Computed values

Q: What does optB88-vdW//rev-vdW-DF2 give for the reaction Rh(acac)(cod)* → Rh(cod)* + acac* on Rh(211) precovered with 7.9 NH per nm² (1.78 nm² cell, acac: acetylacetonate, cod: 1,5-cyclooctadiene) (remark: the same calculation in rev-vdW-DF2 missed its lab check on clean surfaces' barriers; any barrier to entering the layer is left out)?
A: The transition-state energy relative to the gas-phase reactant is -0.66 eV.

Task: estimate the optB88-vdW//rev-vdW-DF2 result for the reaction Si2Cl6* → SiCl2SiCl3* + Cl* on Ni-terminated δ-Ni2Si(100) (axes b < a < c) precovered with 1.9 CH2CHCH2 per nm² (in-plane cell area 1.05 nm²) (remark: the same calculation in rev-vdW-DF2 missed its lab check on clean surfaces' barriers; any barrier to entering the layer is left out; the saddle is mainly another motion than the bond's breaking).
Answer: transition-state energy relative to the gas-phase reactant -0.88 eV

Task: estimate the rev-vdW-DF2 result for the reaction (CH3)2NNH2* → N(CH3)2* + NH2* on Mo(110) precovered with 3.6 PF3 per nm² (1.12 nm² cell) (remark: this method missed its lab check on clean surfaces' barriers; any barrier to entering the layer is left out).
Answer: transition-state energy relative to the gas-phase reactant -1.78 eV

Task: estimate the rev-vdW-DF2 result for the surface step chd* → cyclo[CH2CHCHCHCHCH]* + H* on the Ir(111) surface carrying 2.9 preadsorbed CH2CHCH2 per nm² (1.03 nm² cell, chd: 1,3-cyclohexadiene) (remark: this method missed its lab check on clean surfaces' barriers; the layer rearranges into a higher form than its reference, and a lower one may exist; any barrier to entering the layer is left out).
Answer: transition-state energy relative to the gas-phase reactant -1.24 eV

Task: estimate the r2SCAN+rVV10//rev-vdW-DF2 result for the dissociation of adsorbed AlI3 into adsorbed AlI2 and I on the Ta-covered, Al-terminated Al3Ta(110) surface (17.9 Ta nm⁻²) (in-plane cell area 1.4 nm²) (remark: the same calculation in rev-vdW-DF2 missed its lab check on clean surfaces' barriers; further bonds break past the saddle).
Answer: transition-state energy relative to the gas-phase reactant -4.74 eV and coverage-induced shift of the transition-state energy from its clean-surface value, both relative to the gas phase -2.35 eV

Q: What does rev-vdW-DF2 give for the reaction AlI3* → AlI2* + I* on Al-terminated θ-CuAl2(001) precovered with 2.2 acac per nm² (1.83 nm² cell, acac: acetylacetonate) (remark: this method missed its lab check on clean surfaces' barriers; the layer has a lower arrangement that the search missed; the surface itself rearranges; the layer rearranges into a higher form than its reference, and a lower one may exist)?
A: The transition-state energy relative to the gas-phase reactant is -1.17 eV.

Task: estimate the optB88-vdW//rev-vdW-DF2 result for the reaction AlH2(hfac)* → AlH(hfac)* + H* on Cu(111) (hfac: hexafluoroacetylacetonate) (remark: the same calculation in rev-vdW-DF2 missed its lab check; the saddle is mainly another motion than the bond's breaking).
Answer: transition-state energy relative to the gas-phase reactant -1.35 eV

Q: What does RPBE//rev-vdW-DF2 give for the dissociation of adsorbed MoF5 into adsorbed MoF4 and F on the H-covered, Si-terminated Mo3Si(110) surface (14.8 H nm⁻²) (in-plane cell area 1.35 nm²) (remark: the layer rearranges into a higher form than its reference, and a lower one may exist; further bonds break past the saddle)?
A: The transition-state energy relative to the gas-phase reactant is -0.85 eV and the coverage-induced shift of the transition-state energy from its clean-surface value, both relative to the gas phase is 0.51 eV.

Task: estimate the rev-vdW-DF2 result for the reaction Ru(CH2CHCHCH2)(PhEt)* → Ru(cyclo[C(CHCH3)CHCHCHCHCH])(CH2CHCHCH2)* + H* on Ru(0001) precovered with 7.5 NH per nm² (1.59 nm² cell, PhEt: ethylbenzene) (remark: this method missed its lab check on clean surfaces' barriers; the layer has a lower arrangement that the search missed).
Answer: transition-state energy relative to the gas-phase reactant -1.06 eV and coverage-induced shift of the transition-state energy from its clean-surface value, both relative to the gas phase 1.87 eV

Q: What does r2SCAN+rVV10//rev-vdW-DF2 give for the dissociation of adsorbed Ni(CH2CHCH2)2 into adsorbed Ni(CH2CHCH2)(CH2CCH2) and H on the Ni-covered, Si-terminated NiSi2(111) surface (15.6 Ni nm⁻²) (in-plane cell area 1.15 nm²) (remark: the same calculation in rev-vdW-DF2 missed its lab check on clean surfaces' barriers)?
A: The transition-state energy relative to the gas-phase reactant is -1.90 eV.

Q: What does optB88-vdW//rev-vdW-DF2 give for the reaction IrF6* → IrF5* + F* on Si-terminated IrSi(011) (axes b < a < c) precovered with 3.8 N(CH3)2 per nm² (in-plane cell area 1.57 nm²) (remark: the same calculation in rev-vdW-DF2 missed its lab check on clean surfaces' barriers; the layer rearranges into a higher form than its reference, and a lower one may exist; any barrier to entering the layer is left out)?
A: The transition-state energy relative to the gas-phase reactant is -4.74 eV.

Q: What does rev-vdW-DF2 give for the surface step Al(C2H5)3(ads) → Al(C2H5)2(ads) + C2H5(ads) on Al/Ni-terminated NiAl(110) with a preadsorbed C2H5 coverage of 3.2 nm⁻² (in-plane cell area 0.94 nm²) (remark: this method missed its lab check on clean surfaces' barriers; the saddle has no imaginary mode on a rigid slab; any barrier to entering the layer is left out)?
A: The transition-state energy relative to the gas-phase reactant is -0.85 eV.

Task: estimate the RPBE//rev-vdW-DF2 result for the Si2Cl6* → SiCl2SiCl3* + Cl* step on Si-terminated t-MoSi2(112) at a (CH3)3CN precoverage of 2.4 nm⁻² (in-plane cell area 1.65 nm²) (remark: the barrier may be too low, as DFT didn't follow the whole path).
Answer: transition-state energy relative to the gas-phase reactant 1.21 eV

Task: estimate the r2SCAN+rVV10//rev-vdW-DF2 result for the reaction Si3H8* → SiH3SiH2* + SiH3* on Si-terminated TaSi2(10-12) precovered with 3.9 N(CH3)2 per nm² (1.53 nm² cell) (remark: the same calculation in rev-vdW-DF2 missed its lab check on clean surfaces' barriers; the surface itself rearranges; the layer rearranges into a higher form than its reference, and a lower one may exist; only an estimate, as no saddle converged).
Answer: transition-state energy relative to the gas-phase reactant 0.45 eV

Task: estimate the r2SCAN+rVV10//rev-vdW-DF2 result for the reaction Al(N(CH3)2)3* → Al(N(CH3)2)2* + N(CH3)2* on Al/Sc-terminated Al3Sc(111) precovered with 2.0 acac per nm² (2.03 nm² cell, acac: acetylacetonate) (remark: the same calculation in rev-vdW-DF2 missed its lab check on clean surfaces' barriers).
Answer: transition-state energy relative to the gas-phase reactant -0.82 eV and coverage-induced shift of the transition-state energy from its clean-surface value, both relative to the gas phase 0.80 eV

Q: What does RPBE//rev-vdW-DF2 give for the reaction Ru(chd)(CO)3* → Ru(chd)(CO)2* + CO* on Al-terminated RuAl(100) precovered with 1.2 chd per nm² (1.61 nm² cell, chd: 1,3-cyclohexadiene) (remark: the saddle has no imaginary mode on a rigid slab; any barrier to entering the layer is left out; DFT didn't follow the whole path)?
A: The transition-state energy relative to the gas-phase reactant is 1.72 eV.

Task: estimate the optB88-vdW//rev-vdW-DF2 result for the elementary step Co(CO)4* → Co(CO)3* + CO* over the Co/Si termination of CoSi(100) after deposition of 20.5 Co atoms per nm² (in-plane cell area 1.17 nm²) (remark: the same calculation in rev-vdW-DF2 missed its lab check on clean surfaces' barriers).
Answer: transition-state energy relative to the gas-phase reactant -4.27 eV

Q: What does rev-vdW-DF2 give for Si3H8(ads) → SiH3SiH2SiH2(ads) + H(ads) on C54 TiSi2(111) (Si termination, C6H6 precoverage 1.7 nm⁻²) (in-plane cell area 1.82 nm²) (remark: this method missed its lab check on clean surfaces' barriers; the saddle is mainly another motion than the bond's breaking)?
A: The transition-state energy relative to the gas-phase reactant is -0.97 eV.

Q: What does optB88-vdW//rev-vdW-DF2 give for the reaction PtCl2(CO)2* → PtCl(CO)2* + Cl* on Si-terminated PtSi(011) (axes b < a < c) precovered with 17.7 Pt per nm² (1.58 nm² cell) (remark: the same calculation in rev-vdW-DF2 missed its lab check on clean surfaces' barriers; the surface itself rearranges)?
A: The transition-state energy relative to the gas-phase reactant is -2.55 eV.

Q: What does optB88-vdW//rev-vdW-DF2 give for the step RuO4* → RuO3* + O* on Cl-precovered CsCl-type RuSi(110) (Ru/Si termination, 6.2 Cl nm⁻²) (in-plane cell area 0.97 nm²) (remark: the same calculation in rev-vdW-DF2 missed its lab check on clean surfaces' barriers; the saddle has no imaginary mode on a rigid slab; the surface itself rearranges; the layer rearranges into a higher form than its reference, and a lower one may exist; the search may have missed a lower arrangement of the layer)?
A: The transition-state energy relative to the gas-phase reactant is -4.37 eV and the coverage-induced shift of the transition-state energy from its clean-surface value, both relative to the gas phase is -0.18 eV.

Task: estimate the RPBE//rev-vdW-DF2 result for the reaction Ni(iPr-amd)2* → Ni(iPr-amd)* + iPr-amd* on Ni/Si-terminated NiSi(111) precovered with 1.3 N(CH3)2 per nm² (1.54 nm² cell, iPr-amd: N,N'-diisopropylacetamidinate) (remark: the surface itself rearranges; the layer rearranges into a higher form than its reference, and a lower one may exist; DFT didn't follow the whole path).
Answer: transition-state energy relative to the gas-phase reactant 1.86 eV

Task: estimate the r2SCAN+rVV10//rev-vdW-DF2 result for the dissociation of adsorbed AlI3 into adsorbed AlI2 and I on Al/Ir-terminated IrAl(110) with 9.8 preadsorbed F atoms per nm² (in-plane cell area 1.02 nm²) (remark: the same calculation in rev-vdW-DF2 missed its lab check on clean surfaces' barriers; the layer has a lower arrangement that the search missed; the barrier may be too high, as the path starts above the reactants' lowest state; the saddle has no imaginary mode on a rigid slab; the surface itself rearranges; the layer rearranges into a higher form than its reference, and a lower one may exist; the search may have missed a lower arrangement of the layer; may include a further rebuilding of the surface).
Answer: transition-state energy relative to the gas-phase reactant -3.61 eV

Q: What does rev-vdW-DF2 give for the elementary step SiBrI3* → SiBrI2* + I* on the Si-terminated (210) surface of HfSi (cell with b < c < a) (remark: this method missed its lab check; it probably has a faster way to split; a reactant or product has no intact minimum)?
A: The transition-state energy relative to the gas-phase reactant is -3.52 eV.

Task: estimate the RPBE//rev-vdW-DF2 result for the WSi2(112) surface reaction SiHCl3* → SiHCl2* + Cl* (tetragonal structure, Si-terminated slab, 8.0 at./nm² of preadsorbed Cl) (in-plane cell area 1.24 nm²) (remark: the layer has a lower arrangement that the search missed; the surface itself rearranges; counts from the reactant's rearranged layer; the top may be too high, as its layer is in a higher form than the reactant's; may include a further rebuilding of the surface).
Answer: transition-state energy relative to the gas-phase reactant 5.07 eV and coverage-induced shift of the transition-state energy from its clean-surface value, both relative to the gas phase 4.18 eV